DFT results

Na₄AgI₅(112̄0) slab (R3̄m, rhombohedral), 6.7-Å-thick slab by PBEsol -> specific surface energy 0.23 J/m2
VMoRu(001) slab (P4/nmm, tetragonal), 9.2-Å-thick slab by r2SCAN -> specific surface energy 2.11 J/m2
Mg₄ZnGa(110) slab (P4/mmm, tetragonal), 9.2-Å-thick slab by PBEsol -> specific surface energy 0.76 J/m2
Ca₂CuF₈(100) slab (C2/m, monoclinic), 8.9-Å-thick slab by GAM (remark: doubtful: it includes the strain energy of another functional's geometry) -> specific surface energy 0.46 J/m2
Y3Ni (Pnma), (001) surface, 9.4 Å film by r2SCAN (remark: doubtful: it includes the strain energy of another functional's geometry) -> specific surface energy 1.25 J/m2
BaSr₂Sc₂O₆(101) slab (I4/mmm, tetragonal), 4.0-Å-thick slab by PBEsol -> specific surface energy 0.72 J/m2
Ag₂HgSI₂(100) slab (Cmc2₁, orthorhombic), 20.3-Å-thick slab by vdW-DF3-opt2 (remark: doubtful: it includes the strain energy of another functional's geometry) -> specific surface energy 0.24 J/m2
MoCoGe(001) slab (Pnma, orthorhombic), 13.9-Å-thick slab by SevenNet-l3i5 (machine-learned potential) -> specific surface energy 1.98 J/m2
Zr₂CoS₄(010) slab (Cm, monoclinic), 3.6-Å-thick slab by r2SCAN -> specific surface energy 0.72 J/m2
TaGe (P213), (001) surface, 10.2 Å film by r2SCAN+SOC (remark: doubtful: it includes the strain energy of another functional's geometry) -> specific surface energy 2.01 J/m2
Ba2Ag2S2Se (C2/m), (001) surface, 11.9 Å film by HSE06 -> specific surface energy 0.27 J/m2
In₂Te(100) slab (C2/m, monoclinic), 12.9-Å-thick slab by HSE06 (remark: doubtful: it includes the strain energy of another functional's geometry) -> specific surface energy 0.26 J/m2
Pd₇Ag₂(112̄0) slab (P3̄1m, trigonal), 9.6-Å-thick slab by HSE06 (remark: doubtful: it includes the strain energy of another functional's geometry) -> specific surface energy 1.33 J/m2
YCo₂Ge₂(100) slab (I4/mmm, tetragonal), 3.9-Å-thick slab by PBEsol -> specific surface energy 1.83 J/m2
Mg₃HfAu₄(110) slab (P4/mmm, tetragonal), 11.4-Å-thick slab by MS-PBEl (remark: doubtful: it includes the strain energy of another functional's geometry) -> specific surface energy 1.08 J/m2
NaCd₄As₃(112̄0) slab (R3̄m, rhombohedral), 4.4-Å-thick slab by PET-OMAD-S (machine-learned potential) -> specific surface energy 0.49 J/m2
Ta₃Au₂(001) slab (I4/mmm, tetragonal), 7.6-Å-thick slab by LDA (remark: doubtful: it includes the strain energy of another functional's geometry) -> specific surface energy 2.13 J/m2
Mg₂ZnTe₃(010) slab (Cc, monoclinic), 20.1-Å-thick slab by rev-vdW-DF2 (remark: doubtful: it includes the strain energy of another functional's geometry) -> specific surface energy 0.41 J/m2
TaNb₃C₂N₂(112̄0) slab (P6̄m2, hexagonal), 6.0-Å-thick slab by mBEEF (remark: doubtful: it includes the strain energy of another functional's geometry) -> specific surface energy 2.75 J/m2
Sr₄AuGa(110) slab (P4/mmm, tetragonal), 10.9-Å-thick slab by WC (remark: doubtful: it includes the strain energy of another functional's geometry) -> specific surface energy 0.64 J/m2
FeNi2 (I4/mmm), (110) surface, 7.0 Å film by r2SCAN+rVV10 (remark: doubtful: it includes the strain energy of another functional's geometry) -> specific surface energy 2.85 J/m2
CaFeNiAs2 (I-4m2), (100) surface, 4.0 Å film by WC (remark: not the ground state; doubtful: it includes the strain energy of another functional's geometry) -> specific surface energy 1.18 J/m2
Nb₅Mo(110) slab (P4/mmm, tetragonal), 9.2-Å-thick slab by MACE-MPA-0 (machine-learned potential) -> specific surface energy 2.19 J/m2
CaMgGa2 (Fm-3m), (110) surface, 12.2 Å film by PET-OMAD-S (machine-learned potential) -> specific surface energy 0.59 J/m2
WV₂O₆(001) slab (P4₂/mnm, tetragonal), 4.3-Å-thick slab by HSE06 (remark: doubtful: it includes the strain energy of another functional's geometry) -> specific surface energy 1.60 J/m2
Ag₂ZnF₅(110) slab (Cmcm, orthorhombic), 8.0-Å-thick slab by SOGGA (remark: doubtful: it includes the strain energy of another functional's geometry) -> specific surface energy 0.21 J/m2
face-centered cubic Pt(311) slab, 3.5-Å-thick slab by LDA (remark: doubtful: it includes the strain energy of another functional's geometry) -> specific surface energy 2.37 J/m2; vs experiment: Pt (Fm-3m): mean surface energy = 2.28 J/m² (at the melting point)
ordered MnAs₀.₅Sb₀.₅(112̄0) slab (P6̄m2, hexagonal), 7.5-Å-thick slab by HSE06 (remark: doubtful: it includes the strain energy of another functional's geometry) -> specific surface energy 0.77 J/m2
PtSbSe(010) slab (Pmn2₁, orthorhombic), 10.3-Å-thick slab by r2SCAN+D3(BJ) -> specific surface energy 1.54 J/m2
WIr3 (Pmmn), (100) surface, 8.7 Å film by r2SCAN -> specific surface energy 2.82 J/m2
Sr₂CaMg₃(110) slab (P4/mmm, tetragonal), 5.7-Å-thick slab by r2SCAN -> specific surface energy 0.52 J/m2
Hf₂CSn(112̄0) slab (R3m, rhombohedral), 6.6-Å-thick slab by HSE06 (remark: doubtful: it includes the strain energy of another functional's geometry) -> specific surface energy 2.24 J/m2